Q: What does DFT-LDA give for a (110) surface slab of AlNiSc2 (about 9 Å thick, with Ga for the outermost Al)?
A: The workfunction is 3.3 eV.

Q: What does r2SCAN+SOC give for the (110) face of InCu2Mg (Fm-3m) (11.1 Å film)?
A: The workfunction is 4.2 eV.

Q: What does DFT (PBEsol) give for the (100) face of AlMoHf6 (I4/mmm) (6.8 Å film)?
A: The workfunction is 4.2 eV.

Q: What does hybrid DFT (HSE06) give for the (101) face of Fe2Ge (I4/mmm) (11.3 Å film)?
A: The workfunction is 3.6 eV.

Task: estimate the hybrid DFT (HSE06) result for the (10-10) face of Sn2Pd4YMg (R-3m) (6.7 Å film).
Answer: workfunction 3.8 eV

Task: estimate the DFT-LDA result for the (100) face of SnNiCuAg (Ama2) (8.7 Å film).
Answer: workfunction 4.9 eV

Task: estimate the DFT (r2SCAN) result for the (100) surface of ZrNi5B2 (Immm) (6.7 Å film).
Answer: workfunction 4.4 eV

Q: What does DFT (PBEsol) give for a (010) surface slab of NbZr3Hf (about 14 Å thick (on the ordered crystal's own axes), with Sc for the outermost Zr)?
A: The workfunction is 3.6 eV.

Task: estimate the vdW-DF3-opt2 result for a (100) film of BaMg2Ge2 (about 9 Å thick, with Cd for the outermost Mg).
Answer: workfunction 3.6 eV

Task: estimate the r2SCAN+SOC result for the (010) face of AlPt4Sc2Si (Amm2) (8.8 Å film).
Answer: workfunction 4.1 eV

Task: estimate the DFT (PBEsol) result for the (100) surface of CaCuP2 (Cmcm) (10.2 Å film).
Answer: workfunction 3.9 eV

Task: estimate the HSEsol result for the (111) surface of Ca6Mg2N (Fm-3m) (11.8 Å film).
Answer: workfunction 3.4 eV